dried amorphous SiO2, with strained, exposed Si and 1.4 free OH per nm², reaction BuSH → SBu* + H* (by S-H scission, opening one of the surface's Si-O bonds; BuSH = butanethiol), 1.45 nm² cell by HSE06-D3(BJ)//r²SCAN+rVV10 (remark: r2SCAN+rVV10 missed its lab check on barriers; one patch of a glass that a learned potential made; the slab has a lower form) => ΔE‡ (from the adsorbed state) 0.51 eV, transition-state level, with the zero of energy at the separated reactants -0.76 eV